Relaxed structures from a DFT study of these cases:
- an O vacancy with 2 La in place of 2 Hf beside it near the interface of amorphous HfO2 on monolayer WS2
- an O vacancy near the interface of amorphous HfO2 on monolayer WS2

They can include metastable forms and reference structures, such as a clean host or a free molecule. Learned potentials proposed many of the starting structures, and made any amorphous part.

A periodic cell (H8Hf46O96S32W16), relaxed in r2SCAN+rVV10:
198
Lattice="12.6808 0 0 0 10.9819 0 0 0 19.6542" pbc="T T T"
S 1.356 1.352 1.522
S 4.503 1.357 1.527
S 7.671 1.352 1.493
S 10.871 1.357 1.517
S 2.93 4.093 1.546
S 6.085 4.096 1.507
S 9.283 4.081 1.498
S 12.462 4.086 1.508
S 1.363 6.839 1.507
S 7.673 6.841 1.486
S 10.869 6.828 1.471
S 4.496 6.857 1.542
S 2.946 9.601 1.517
S 6.091 9.598 1.53
S 9.279 9.609 1.5
S 12.469 9.596 1.478
W 9.27 5.928 3.038
W 10.88 8.665 3.027
W 2.928 0.439 3.098
W 6.098 0.443 3.084
W 9.264 0.447 3.058
W 12.45 0.425 3.073
W 1.347 3.175 3.102
W 4.519 3.183 3.097
W 7.684 3.185 3.055
W 10.867 3.19 3.076
W 2.932 5.928 3.099
W 6.102 5.93 3.07
W 12.451 5.925 3.059
W 1.356 8.67 3.062
W 4.518 8.681 3.097
W 7.684 8.669 3.056
S 10.84 1.346 4.63
S 7.685 1.364 4.632
S 6.118 4.106 4.636
S 9.268 4.11 4.62
S 12.44 4.115 4.644
S 1.342 6.846 4.643
S 7.698 6.845 4.616
S 10.846 6.84 4.59
S 9.289 9.565 4.576
S 12.449 9.563 4.606
S 1.325 1.335 4.651
S 4.518 1.352 4.662
S 2.94 4.099 4.671
S 4.531 6.843 4.653
S 2.924 9.582 4.653
S 6.119 9.588 4.652
H 8.979 10.091 6.692
H 11.19 7.427 7.01
O 2.444 2.034 7.23
H 8.971 3.401 7.163
O 12.009 2.567 7.337
O 11.844 10.647 7.269
H 6.244 5.423 7.426
O 12.078 7.505 7.38
O 9.094 10.778 7.358
O 6.657 6.296 7.55
Hf 10.672 1.187 7.556
O 1.543 4.757 7.613
O 3.591 6.615 7.626
O 5.279 3.869 7.785
O 4.26 9.784 7.824
O 8.894 2.804 7.927
O 1.858 9.769 7.971
Hf 3.051 0.514 8.326
O 5.121 1.085 8.265
Hf 0.992 2.847 8.345
Hf 3.546 4.722 8.27
O 10.964 4.975 8.352
Hf 12.604 9.279 8.417
O 7.515 8.961 8.484
Hf 0.056 5.812 8.575
Hf 3.208 8.21 8.643
Hf 6.54 2.585 8.662
Hf 5.929 10.197 8.854
O 1.251 7.502 9.068
O 7.45 0.669 9.255
O 0.989 1.105 9.302
Hf 7.151 7.026 9.265
O 9.065 6.423 9.429
O 10.652 8.836 9.419
Hf 9.047 10.047 9.416
O 10.42 0.709 9.453
O 2.934 3.19 9.582
O 7.42 4.404 9.563
Hf 9.555 4.391 9.619
O 5.247 8.073 9.582
O 0.55 4.251 9.913
O 3.652 5.551 10.153
O 3.118 0.175 10.329
O 0.396 9.692 10.37
O 5.897 2.535 10.527
O 12.136 6.537 10.453
O 11.074 3.183 10.587
O 3.01 8.282 10.778
O 5.74 10.562 10.788
O 8.389 8.529 10.859
O 8.508 2.65 11.016
Hf 10.161 7.343 10.951
O 6.454 6.22 11.105
Hf 1.117 0.517 11.199
Hf 0.833 7.922 11.188
Hf 10.26 1.562 11.332
Hf 4.569 6.956 11.314
O 8.826 10.921 11.325
Hf 7.053 1.062 11.435
Hf 2.885 3.993 11.44
O 10.203 5.329 11.391
Hf 6.795 4.159 11.562
Hf 12.148 4.667 11.644
Hf 3.988 10.176 11.865
O 1.467 5.438 11.969
O 1.741 2.301 12.096
O 11.589 8.256 12.14
O 11.995 0.755 12.214
O 4.831 4.264 12.278
O 5.196 8.594 12.495
O 2.026 10.238 12.501
Hf 8.214 9.291 12.773
O 6.808 2.436 13.047
O 8.15 4.678 13.042
O 9.234 7.388 13
O 1.465 7.884 13.048
O 4.492 0.621 13.061
O 3.714 6.553 13.158
O 7.09 10.874 13.193
O 9.761 1.694 13.312
O 12.261 3.575 13.377
O 9.909 9.827 13.536
O 2.742 4.025 13.685
O 12.149 6.148 13.656
Hf 1.75 6.071 14
Hf 1.288 2.595 14.15
Hf 11.016 7.936 14.074
Hf 11.135 0.359 14.155
O 5.982 5.955 14.203
Hf 8.493 3.019 14.293
Hf 4.992 7.753 14.348
Hf 4.6 4.469 14.45
Hf 8.016 6.285 14.403
O 7.15 8.317 14.408
Hf 1.569 9.451 14.396
Hf 5.855 0.89 14.46
O 12.21 9.582 14.572
O 1.676 0.545 14.679
O 3.523 9.102 14.85
O 4.75 2.509 15.142
O 9.956 6.168 15.144
Hf 11.525 4.779 15.179
O 0.903 4.564 15.332
O 12.403 1.763 15.362
O 1.341 7.532 15.392
O 7.483 1.792 15.548
O 10.144 3.272 15.475
O 7.772 4.529 15.523
O 3.399 5.821 15.488
O 5.674 10.298 15.681
O 10.14 0.541 15.829
O 9.874 8.713 15.893
O 2.231 2.6 16.119
O 11.947 6.565 16.404
O 5.211 7.797 16.378
O 7.815 6.929 16.487
O 5.254 4.505 16.614
Hf 7.052 8.893 16.602
Hf 1.246 0.726 16.729
O 1.608 9.675 16.658
Hf 3.864 9.514 16.861
Hf 11.182 2.096 17.052
Hf 4.199 2.47 17.108
Hf 10.129 7.111 17.118
O 11.789 4.099 17.171
O 8.04 10.53 17.183
O 3.308 0.537 17.311
Hf 1.192 3.991 17.302
Hf 7.164 5.072 17.341
Hf 0.79 7.735 17.255
O 12.032 0.128 17.424
Hf 10.218 10.183 17.372
Hf 7.709 1.561 17.517
Hf 3.772 5.995 17.457
O 3.034 7.918 17.818
O 5.764 1.578 17.934
O 1.588 5.931 17.859
O 11.56 8.463 17.949
O 0.51 2.222 18.026
O 3.214 4.007 18.065
O 9.708 1.283 18.212
O 7.794 3.442 18.161
O 9.135 5.661 18.244
O 5.619 9.435 18.158
O 8.903 8.504 18.264
O 5.64 6.101 18.528
H 5.814 10.302 18.546
H 9.51 4.869 18.646
H 5.801 6.916 19.019
H 8.779 8.327 19.202
